α-cristobalite SiO2(101) with 4.9 single silanols per nm², band of the Si-O stretch of OH bonded to Si (mixed with the bend of OH bonded to Si; motion of the slab's own bonds; 9 modes per cell) at the reacting site before the step O-H* + Hf(OMe)4 → O-Hf(OMe)3* + MeOH, 1.6 nm² cell; DFT-PBEsol (remark: such values missed their lab check in r2SCAN+rVV10); intensity-weighted centroid of the harmonic frequencies 911 cm-1